Computed values

Crystal & Case & Method & Remark & net charge on the attacked Zr by Bader partitioning [e] & Bader charge q(O) of the leaving atom [e] & AIM charge on the sulfur atom from the reactant molecule [e] & Bader charge of the transferred hydrogen [e] \\
\hline
ZrO$_2$ (amorphous) & reaction Zr-O + H2S → Zr-SH + H-O of one molecule with one Zr-O bond, at one 2.01 Å bond picked for a low transition state, with the attacked Zr bonded to 6 O, and the leaving O to 3 Zr at angles of 99° and 151° to the bond, with the molecule beside it, before it reacts & r2SCAN+rVV10 & a learned potential made the glass; other bonds change too & 2.63 & -1.30 & -0.17 & 0.03 \\